Simulation summary

According to r²SCAN, NbVO5 in No. 62 has a formation energy per atom of -2.72 eV per atom.